According to PBEsol, LiMnF3 [P213] (remark: not the ground state) has a formation energy of -2.52 eV per atom. At the PET-OMat-S (machine-learned potential) level, NiCdSb3 [I4mm] (remark: doubtful: it includes the strain energy of another functional's geometry) shows a formation energy of 0.20 eV per atom. According to vdW-DF-cx, MgCuO2 [P-6m2] has a formation energy of -1.71 eV per atom. At the LDA level, platinum copper arsenide (PtCu3As2) [P-4m2] shows a formation energy of -0.02 eV per atom. According to r2SCAN, intermetallic InAu2PbSn2 [R3m] has a formation energy of -0.12 eV per atom. At the revPBE level, Zr3MoTi4Si8 [Pmm2] shows a formation energy of -0.44 eV per atom. At the PET-OMAD-S (machine-learned potential) level, intermetallic Nb5Sn3 [I4/mcm] shows a formation energy of -0.13 eV per atom. According to PBE, Hf2TiCN2 [Imm2] has a formation energy of -1.52 eV per atom. At the revPBE level, iridium monosilicide (IrSi) [P2_13] (remark: doubtful: it includes the strain energy of another functional's geometry) shows a formation energy of -0.54 eV per atom. When IrSi (Pnma) is measured, the formation enthalpy is -128 kJ/mol (298 K). According to MACE-MPA-0 (machine-learned potential), PbGeSiN4 [Pm] has a formation energy of 0.00 eV per atom. According to PBE, yttrium scandium aluminum oxide (Y2ScAlO6) [P4/mmm] (remark: doubtful: it includes the strain energy of another functional's geometry) has a formation energy of -3.10 eV per atom. According to r2SCAN, ZnIn2Se4 [Ama2] (remark: doubtful: it includes the strain energy of another functional's geometry) has a formation energy of -0.74 eV per atom. At the r2SCAN level, tantalum sulfide (Ta2S5) [Cmmm] shows a formation energy of -0.78 eV per atom. According to PBEsol, VSiC2 [Pm] (remark: doubtful: it includes the strain energy of another functional's geometry) has a formation energy of 0.10 eV per atom. At the PBE level, MgSnSTe [P4/mmm] shows a formation energy of -0.56 eV per atom. At the r2SCAN level, potassium titanium hafnium oxide (KTiHf2O6) [Amm2] shows a formation energy of -3.21 eV per atom.